DFT results

| formula | symmetry | case | method | result |
|---|---|---|---|---|
| Al2SbAs | P-4m2 | Na on Al's site, an ordered alloy | r2SCAN+rVV10 | net atomic charge of Na from Bader analysis, defect charge state -2 0.78 e |
| galena (PbS) | Fm-3m, cubic | interstitial Na atom | r2SCAN+rVV10 | net atomic charge of Na from Bader analysis, defect charge state +1 0.81 e |